Computed values

Formula  Symmetry  Case  Theory  Remark  A_FS (sum of spin-up and spin-down) [Å⁻²]  v_F (Fermi-surface average) [×10⁵ m/s]  DOS at E_F [states/(eV atom)]
Li₂AgIn  F-43m  -  r2SCAN + spin-orbit coupling  not checked against measurements  31.1  11.2  0.310
211 MAX phase Ta₂AlC  -  -  r2SCAN + spin-orbit coupling  not checked against measurements  21.4  6.80  0.391
LiRuGa₂  Fm-3m  -  r2SCAN + spin-orbit coupling  not checked against measurements  34.6  7.99  0.391
Sc₃MgRu₂  P4/mmm  -  TASK  not checked against measurements  24.3  6.21  0.494
LiAg2Ge  Fm-3m  -  LAK  not checked against measurements  26.4  11.1  0.240
CsCl-type RuAl  -  -  r2SCAN (VASP)  not checked against measurements  54.8  7.31  0.777
tetragonal SnP  -  -  LAK  not checked against measurements  23.9  14.3  0.238
Hf₂Ni₂Sn  P4/mbm  -  r2SCAN + spin-orbit coupling  not checked against measurements; the lattice has imaginary phonons at 295 K in one or more functionals  17.7  5.22  0.370
C40 VSi₂  -  -  LAK  not checked against measurements  17.0  2.98  0.610
Ca2MgPd2  Immm  -  r2SCAN + spin-orbit coupling  not checked against measurements  21.3  7.66  0.416
TiN  -  -  TASK  not checked against measurements  51.0  7.88  0.393
NiSi  Pmmn  with the a axis shorter than b  PBEsol  not checked against measurements  23.5  6.89  0.270
Au₂Be  I4/mmm  -  HSE06  not checked against measurements  35.5  14.7  0.220
L12 Al₃Sc  -  -  r2SCAN  not checked against measurements  23.2  9.47  0.291
V₂GaC  P6₃/mmc  -  LAK  not checked against measurements  25.7  3.96  0.580
CaNi₂P₂  I4/mmm  -  r2SCAN  not checked against measurements  24.9  5.50  0.405
L12 NbRu3  Pm-3m  -  LAK  not checked against measurements  62.2  6.52  0.974
FeB-type HfSi  -  -  RPBE  not checked against measurements  9.60  5.26  0.207
CuAuSn  I4/mmm  -  HSE06  not checked against measurements  28.6  13.7  0.255
NbPd2  Immm  -  r2SCAN + spin-orbit coupling  not checked against measurements  35.9  6.16  0.589
L12 Al3Lu  Pm-3m  -  RPBE  not checked against measurements  24.5  9.27  0.362
L10 PtZn  -  -  r2SCAN  not checked against measurements  28.6  12.7  0.209
Ni₃Si  Pm-3m  -  r2SCAN  not checked against measurements  12.7  1.89  0.555
LuPt₂Si₂  I4/mmm  -  r2SCAN  not checked against measurements; the lattice has imaginary phonons at 295 K in one or more functionals  27.2  6.18  0.510